First-principles data

bare Si(001)(2×1) in a four-dimer periodic model, neutral Bi atom on Si's site, 1.18 nm² cell
functional: r2SCAN+rVV10
average Bi–host bond length in the topmost atomic layer: 2.70 angstrom
average bismuth–host bond length (bismuth in the second atomic layer): 2.68 angstrom
mean Bi–host bond length at a layer-3 site between the dimer rows: 2.66 angstrom
mean Bi–host bond distance at a fourth-layer site between the dimer rows: 2.65 angstrom
mean distance from bismuth in the sixth atomic layer to its bonded host neighbours: 2.62 angstrom
mean Bi–host bond length at a layer-9 site: 2.62 angstrom